trigonal SrHfTeO$_6$ in No. 149 by r2SCAN, of the electrons alone, at long wavelengths => optical birefringence 0.213, refraction index 1.829
orthorhombic PbYCuS$_3$ in No. 62 by r2SCAN+rVV10 => E$_f$ -1.32 eV/atom